Calculated properties

Calculations on a neutral Si-on-Ge antisite defect in ordered Ge₀.₁₂₅Si₀.₈₇₅ in P4̄3m (supercell of 32 atoms, under germanium-rich conditions) with MS2 (remark: doubtful: it includes the strain energy of another functional's geometry) yield a defect formation energy of -0.07 eV.
Calculations on Cd₃S₂Se in C2/m with PBEsol yield an energy of formation of -0.51 eV/atom.
With PBE+D3(BJ), we obtain for Ge substituting for Ga in hexagonal GaTe in P63/mmc (1 in 16) a lattice constant a of 4.080 Å, a lattice constant c of 16.64 Å, a mean distance from the doped site to its 4 nearest neighbours of 2.691 Å and a change in volume per atom of 0.090 %.
With vdW-DF-C09, we obtain for Ga₃YSc₆N₁₀ in Amm2 (remark: doubtful: it includes the strain energy of another functional's geometry) an energy of formation of -1.78 eV/atom.
With PBEsol, we obtain for the BiBaLi(101̄0) surface in P6̄2m (thickness t = 7.3 Å) (remark: doubtful: it includes the strain energy of another functional's geometry) a surface energy of 0.61 J/m2.
Calculations on Pb2TiSnO6 in R3m with PBE yield an energy of formation of -1.84 eV/atom.
With SevenNet-l3i5 (machine-learned potential), we obtain for AlScO₃ in R3̄ an energy of formation of -3.22 eV/atom.
Calculations on a two-dimensional crystal of SnF₄ in I4/mmm (2L) with LDA yield an electron affinity of 7.35 eV.
Calculations on the Ni₃Pd(110) surface in Pmmm (thickness t = 6.2 Å) with PBEsol yield a density of states within about 0.2 eV of the Fermi level of 1.786 states/eV per atom, a spin polarisation near the Fermi level of -83.57 % and a largest spin moment on one atom of 0.838 μB.
Calculations on Cu2AlInSn2O8 in C2/m with SevenNet-0 (machine-learned potential) yield a bulk modulus of 128 GPa.
With PBEsol, we obtain for BaSnHfZrO6 in Fmm2 a mean distance from Hf to its 6 nearest neighbours of 2.081 Å.
With MACE-MPA-0 (machine-learned potential), we obtain for ZnCd₄MgSeS₅ in Pm a transverse speed of sound in a polycrystal of 1.991 km/s and an elastic Debye temperature of 227.1 K.
With HSE06+D3(BJ), we obtain for a neutral C vacancy in a sheet of GeC (32-atom supercell) (remark: doubtful) an electron affinity of 3.95 eV.
Calculations on a neutral Se-on-S antisite defect (site 2 of 2) in ordered PbS₀.₈Se₀.₂ in C2/m (30-site supercell, all Δμ = 0 relative to the elemental phases) with PBEsol yield a defect formation energy of 0.09 eV.
Calculations on a neutral Se-on-S antisite defect in a sheet of GeSSe (48-atom supercell) with PBE yield a height between the outermost atoms of 3.103 Å, a mean outward shift of the defect site's first shell of neighbours of 0.013 Å and a largest shift of a host atom of 0.040 Å.
With rev-vdW-DF2, we obtain for WMo3Se4Te4 in P-6m2 an energy of formation of -0.39 eV/atom.